DFT results

| Crystal | Space group | System | Theory | Remark | Result | expt. |
|---|---|---|---|---|---|---|
| Hf2W3Ti3Si8 | Pmm2 | - | PET-MAD-S 1.6 (machine-learned potential) | doubtful: it relaxed to a cell whose proportions differ from the given one's by over 8% | energy of formation -0.28 eV/atom | - |
| KRb3Bi8 intermetallic | P-4m2 | - | GGA-PBE | - | energy of formation -0.29 eV/atom | - |
| YCd4SbSO3 | P4mm | - | GGA-PBEsol | doubtful: it includes the strain energy of another functional's geometry | energy of mixing from YCd4SbO4 and YCd4SbS4 in the P4/mmm structure 49.15 meV/atom | - |
| CoNi | R-3m | - | r2SCAN+rVV10 | - | net moment 1.24 μB/atom | CoNi (Fm-3m): saturation moment per atom = 1.2 μB (extrapolated to 0 K and infinite field, magnetic induction) |
| (11-20)-oriented Pb2SeTe surface | R-3m | thickness t = 4.4 Å | GGA-PBE | doubtful: it includes the strain energy of another functional's geometry | surface energy 0.17 J/m2 | - |
| B27 titanium monosilicide | - | - | GGA-PBEsol | - | density of states within about 0.2 eV of the Fermi level 0.287 states/eV per atom | - |
| MnBi2Se2Te2 | R-3m | neutral point defect V_Se, 28-site supercell | PBE+D3(BJ) | - | net spin moment of the cell 20 μB; largest spin moment on one atom 4.290 μB | - |
| cobalt nickel silicide (CoNiSi4) | C2/m | (1 1 0) face, thickness t = 10.8 Å | GGA-PBEsol | - | density of states within about 0.2 eV of the Fermi level 0.418 states/eV per atom | - |
| scandium aluminum nitride (Sc3AlN4) | Pmmm | neutral point defect V_N (site 3 of 3), in-plane biaxial strain of +0.75%, (100) orientation (pseudocubic {110}), 32-atom simulation cell, elemental phases as reference | GGA-PBEsol | - | defect formation energy 3.99 eV | - |
| wurtzite aluminium nitride | P6_3mc | point defect Ge_Al, sublattice concentration 1/18 | MS2 | - | net spin moment of the cell 0.926 μB; largest spin moment on one atom 0.188 μB | - |
| CdHg3I2Br6 | Pmm2 | - | MACE-MPA-0+D3(BJ) (machine-learned potential) | - | energy of formation -0.77 eV/atom | - |
| SiGe | Pm | neutral point defect V_Ge (site 3 of 4), 32-site supercell | GGA-PBEsol | - | mean outward shift of the defect site's first shell of neighbours -0.349 Å; largest shift of a host atom 0.472 Å | - |
| MgAl2H8 | - | neutral Al vacancy in a sheet, 44-atom cell, from the pure elements | GGA-PBEsol | - | defect formation energy 6.19 eV | - |
| Hf2NbTi2C5 | Imm2 | - | PET-MAD-S 1.6 (machine-learned potential) | - | volume 11.3 Å³/atom | - |
| Sn2Cd2SSe3 | Pm | Ga substituting for Cd (next to 6 Se), 25% Ga | rev-vdW-DF2 | - | lattice constant a 4.108 Å; lattice constant b 4.135 Å; lattice constant c 11.52 Å; mean distance from the doped site to its 6 nearest neighbours 2.869 Å; change in volume per atom -0.503 % | - |
| titanium tantalum silicide (TiTaSi4) | F222 | - | LDA | - | density of states within about 0.2 eV of the Fermi level 0.264 states/eV per atom | - |
| scandium gallium oxide (ScGaO3) | R32 | - | HSE | - | calculated band gap 5.67 eV | - |
| manganese zinc sulfide (MnZnS2) | P4/mmm | - | GGA-PBEsol | - | net moment 1.06 μB/atom | - |
| ScAlO3 | C2/m | - | LDA | doubtful: it includes the strain energy of another functional's geometry | energy of formation -3.56 eV/atom | - |
| hafnium zirconium sulfide (Hf3ZrS8) | P2/m | freestanding sheet, 1 monolayer | rev-vdW-DF2 | - | electron affinity 5.40 eV | - |
| chromium orthoborate | R-3c | point defect Cl_O, 16.7% Cl substitution | LDA+U | - | net spin moment of the cell 7 μB; largest spin moment on one atom 2.857 μB | - |
| Zr2NiPtGe2 | P-4m2 | - | r²SCAN | - | mean electron mass 0.67 m_e | - |
| RuCuAl4 intermetallic | P4/mmm | neutral point defect Cu_Ru, 24-site supercell | GGA-PBEsol | - | density of states within about 0.4 eV of the Fermi level 0.362 states/eV per atom | - |
| (11-20)-oriented Ga2PAs surface | P3m1 | thickness t = 7.8 Å | GGA-PBEsol | - | ionization energy 5.36 eV | - |
| hafnium zirconium titanium silicide (HfZrTi2Si8) | Cm | point defect Ta_Ti, 25% Ta substitution | WC | - | density of states within about 0.4 eV of the Fermi level 0.338 states/eV per atom | - |
| Hg3Zn2SeTe4 | Cm | neutral point defect V_Zn (next to 4 Te), 30-site supercell | GGA-PBEsol | - | calculated gap between filled and empty levels 0.000 eV | - |
| GaAl3B2N6 | Cm | Pb substituting for Al (site 3 of 3), 1 in 9 | GGA-PBE | - | net spin moment of the cell 1 μB; largest spin moment on one atom 0.137 μB | - |
| IrNi2Au intermetallic | Pmmm | (1 1 0) face, thickness t = 4.3 Å | GGA-PBE | - | density of states within about 0.2 eV of the Fermi level 1.474 states/eV per atom; spin polarisation near the Fermi level -23.36 %; largest spin moment on one atom 0.718 μB | - |
| (11-20)-oriented Sc2CSe surface | R3m | thickness t = 5.7 Å | r²SCAN | - | electron affinity 2.68 eV | - |
| (0 1 0)-oriented CoNiGeSi surface | Pmc2_1 | thickness t = 17.3 Å | r²SCAN | - | work function 4.39 eV | - |
| ZrMoTe8 | P422 | (100) surface, 13.1 Å film | PET-OMat-S (machine-learned potential) | - | surface energy 0.11 J/m2 | - |
| calcium zinc bismuth fluoride (CaZnBiF) | P4/nmm | (1 0 0) face, thickness t = 8.4 Å | HSE06@PBE | - | ionization energy 2.92 eV | - |